Q: What does HSE06 give for K2TiTeO6 in R3?
A: The calculated energy band gap is 4.1 eV.

Q: What does HSE06 give for La2Pd4As3P in P-4m2?
A: The calculated energy band gap is 0.0 eV.

Task: estimate the HSE06 result for Ruddlesden-Popper K$_3$Mn$_2$F$_7$.
Answer: calculated energy band gap 5.0 eV

Q: What does HSE06 give for MnSn$_2$Cl$_6$ in P4$_2$/mnm, #136?
A: The calculated energy band gap is 3.5 eV.

Task: estimate the r2SCAN result for Li$_4$SmEr$_3$Se$_8$ in R-3m, #166 (remark: 4f levels left out).
Answer: calculated energy band gap 2.0 eV

Q: What does HSE06 give for Mg2IrH7 in R-3m?
A: The calculated energy band gap is 5.1 eV.

Q: What does r2SCAN give for BaP$_6$N$_{12}$H$_4$ in Fmm2, #42?
A: The calculated energy band gap is 4.9 eV.

Q: What does HSE06 give for K3AlTe3 in P21/c?
A: The calculated energy band gap is 3.0 eV.